Simulation summary

alpha-gallium nitride, interstitial Ti, overall spin moment 0 μB when the defect charge is +4, 1 μB when it is +3 | HISS (remark: an unsure charge correction) | mass-weighted displacement ΔQ between the charge states (+4/+3): 1.80 amu^½ Å | largest displacement of an atom between the charge states (+4/+3): 0.14 Å
monoclinic HfO2 (P21/c), Se on O's site, on the O site with 3 Hf neighbours at a mean 2.08 Å, net spin 1 μB at charge +1 and 0 μB at charge 0 | HSE06 (remark: it has rearranged away from the named sites; one charge is never the lowest (negative U)) | mass-weighted displacement ΔQ between the charge states (+1/0): 3.21 amu^½ Å | largest displacement of an atom between the charge states (+1/0): 0.25 Å
c-silicon, interstitial C paired with a substitutional As impurity, M_tot = 0 μ_B at q = +1, M_tot = 1 μ_B at q = 0, metastable state at q = 0 | DD-r2SCAN | mass-weighted displacement ΔQ between the charge states (+1/0): 1.50 amu^½ Å | largest displacement of an atom between the charge states (+1/0): 0.25 Å
monoclinic zirconia (P21/c), Li-for-Zr substitution, overall spin moment 1 μB when the defect charge is 0, 0 μB when it is -1 | HISS | mass-weighted displacement ΔQ between the charge states (0/-1): 2.96 amu^½ Å | largest displacement of an atom between the charge states (0/-1): 0.31 Å
β-silicon nitride, Au-for-Si substitution, overall spin moment 2 μB when the defect charge is +1, 1 μB when it is 0 | HISS (remark: the spin is unsure) | mass-weighted displacement ΔQ between the charge states (+1/0): 0.95 amu^½ Å | largest displacement of an atom between the charge states (+1/0): 0.09 Å
4H-silicon carbide, Si-on-C antisite, at a cubic (k) C lattice site, total spin moment 1 μB in the +1 charge state and 0 μB in the 0 charge state | HISS | mass-weighted displacement ΔQ between the charge states (+1/0): 0.77 amu^½ Å | largest displacement of an atom between the charge states (+1/0): 0.06 Å
quartz (silica) (P3221), Pb-for-Si substitution, overall spin moment 1 μB when the defect charge is -1, 0 μB when it is -2 | HISS | mass-weighted displacement ΔQ between the charge states (-1/-2): 11.27 amu^½ Å | largest displacement of an atom between the charge states (-1/-2): 1.14 Å
InGaZnO4 (IGZO) (P2/m), Zn-on-Ga antisite, ordered cation arrangement, net magnetization 2 μB (q = +1), 1 μB (q = 0), local-minimum rather than ground-state structure for q = +1 | DD-r2SCAN | mass-weighted displacement ΔQ between the charge states (+1/0): 3.31 amu^½ Å | largest displacement of an atom between the charge states (+1/0): 0.20 Å
beta-gallium oxide, C-for-O substitution, O site surrounded by 3 Ga atoms averaging 1.87 Å away, m_tot(q = +1) = 1 μB, m_tot(q = 0) = 0 μB | DD-r2SCAN (remark: one charge is never the lowest (negative U)) | mass-weighted displacement ΔQ between the charge states (+1/0): 2.51 amu^½ Å | largest displacement of an atom between the charge states (+1/0): 0.20 Å
sapphire (alumina), Br-for-O substitution, M_tot = 1 μ_B at q = +4, M_tot = 2 μ_B at q = +3, metastable state at q = +3 | HISS (remark: it has rearranged away from the named sites; one charge is never the lowest (negative U); the spin is unsure; an unsure charge correction) | mass-weighted displacement ΔQ between the charge states (+4/+3): 3.80 amu^½ Å | largest displacement of an atom between the charge states (+4/+3): 0.39 Å